elementary step Ru(cyclo[CH2CHCHCHCHCH])* → Ru* + cyclo[CH2CHCHCHCHCH]* over RuAl(110) with mixed Al/Ru termination
functional: harmonic transition-state theory on optB88-vdW//rev-vdW-DF2
remark: the same calculation in rev-vdW-DF2 missed its lab check on barriers; DFT didn't follow the whole path; further bonds break past the saddle
log10 of the reverse rate constant in s⁻¹ at 300 °C, per site at unit coverages: 6.0